First-principles data

## YBr (P-3m1)
vdW-DF-cx results
electronic density of states near the Fermi level (within about 0.2 eV): 1.322 states/eV per atom
mean Fermi speed: 2.089 10⁵ m/s